[DFT-r2SCAN] F solute at a Σ27 [1-10](115) symmetric tilt GB in FCC Cu, site of lowest segregation energy, one solute atom per 1.00 nm²: shortest F-Cu distance from the solute = 2.15 Å, Bader charge of the F solute = -0.75 e, Voronoi volume of the F solute = 11.7 Å³